First-principles data

ordered InP₀.₂Sb₀.₈ [Cmmm, no. 65] by PET-OMAD-S (machine-learned potential) => enthalpy of formation 0.11 eV atom⁻¹
MgIn5O8 [F-43m] by LAK (remark: doubtful: it includes the strain energy of another functional's geometry) => enthalpy of formation -2.04 eV atom⁻¹
AuZn3 [Pmm2] by PET-OMAD-S (machine-learned potential) => enthalpy of formation -0.16 eV atom⁻¹ [expt.: AuZn3 (Pm-3n): formation enthalpy -93.8 kJ/mol, or -0.243 eV/atom (298 K)]
InB3N3P [Amm2] by vdW-DF3-opt2 => enthalpy of formation -0.36 eV atom⁻¹
Al₃InNP₃ [Pmm2, no. 25] by DFT-PBEsol => enthalpy of formation -0.50 eV atom⁻¹
MgHg3TeSe3 [Cm] by PET-OMAD-S (machine-learned potential) => enthalpy of formation -0.40 eV atom⁻¹
C₁₂H₁₂Cl₄N₂Pt [P1̄, no. 2] by PET-OMat-S+D3(BJ) (machine-learned potential) => enthalpy of formation -0.25 eV atom⁻¹
Cr₃In [Pm3̄n, no. 223] by DFT-PBEsol => enthalpy of formation 0.40 eV atom⁻¹
Ag₈Cu₂Mn [C2/m, no. 12] by DFT-PBEsol => enthalpy of formation 0.12 eV atom⁻¹
Ca₂CoPdZn [Imm2, no. 44] by DFT-PBEsol => enthalpy of formation -0.28 eV atom⁻¹
HfTa₃V₄ [Cmmm, no. 65] by DFT-PBEsol => enthalpy of formation 0.07 eV atom⁻¹
Ir₂Ti [Cmmm, no. 65] by hybrid DFT (HSE06) => enthalpy of formation -0.93 eV atom⁻¹
Sc2TaFe [Imm2] by DFT (LDA) => enthalpy of formation -0.10 eV atom⁻¹
AlCu₃Pt [Imm2, no. 44] by DFT-PBEsol => enthalpy of formation -0.34 eV atom⁻¹
CdHgMgS₃ [P3m1, no. 156] by DFT (LDA) (remark: doubtful: it includes the strain energy of another functional's geometry) => enthalpy of formation -0.81 eV atom⁻¹
Pd5Mg [C2/m] by hybrid DFT (HSE06) => enthalpy of formation -0.43 eV atom⁻¹
Cd4Hg2S5Se [P3m1] by PET-OMat-S (machine-learned potential) => enthalpy of formation -0.48 eV atom⁻¹
Fe3Pt4In [Pmmm] by DFT (r2SCAN) => enthalpy of formation -0.35 eV atom⁻¹
H₂HfSe [R3m, no. 160] by DFT (LDA) => enthalpy of formation -0.94 eV atom⁻¹
CaGeHg [P6₃mc, no. 186] by DFT (r2SCAN) => enthalpy of formation -0.55 eV atom⁻¹
FeO₆RuSr [P3̄1m, no. 162] by DFT-PBEsol => enthalpy of formation -1.58 eV atom⁻¹
Fe₄Ge₄SrZr [C2/m, no. 12] by DFT-PBEsol => enthalpy of formation -0.34 eV atom⁻¹
Au6In2SnSb [P-6m2] by PET-OMat-S (machine-learned potential) => enthalpy of formation -0.05 eV atom⁻¹
Cu₂PdSc₂ [I4/mmm, no. 139] by SOGGA (remark: doubtful: it includes the strain energy of another functional's geometry) => enthalpy of formation -0.47 eV atom⁻¹
PSc₂Se [Pmmn, no. 59] by DFT-PBEsol => enthalpy of formation -1.70 eV atom⁻¹
Mg₂O₆TaY [R3, no. 146] by DFT (r2SCAN) => enthalpy of formation -3.32 eV atom⁻¹
CCsN [Pmmn, no. 59] by DFT-PBEsol => enthalpy of formation -0.23 eV atom⁻¹ [expt.: CCsN (Pm-3m): formation enthalpy -27 kcal/mol, or -0.39 eV/atom (298 K)]
PbHg2BeTe4 [R3m] by LAK (remark: doubtful: it includes the strain energy of another functional's geometry) => enthalpy of formation -0.08 eV atom⁻¹
Hg₃SeTe₅Zn₃ [P3m1, no. 156] by DFT (r2SCAN) => enthalpy of formation -0.37 eV atom⁻¹
BeCd₂Mg₃Se₆ [P3m1, no. 156] by SG4 => enthalpy of formation -0.81 eV atom⁻¹
Co3Mn2Ru2Ni [P-4m2] by PET-OMat-S (machine-learned potential) => enthalpy of formation 0.05 eV atom⁻¹
Hg₃PbS₂Se₂ [Pmm2, no. 25], atomic ordering with Aem2 symmetry by DFT (r2SCAN) => enthalpy of formation -0.26 eV atom⁻¹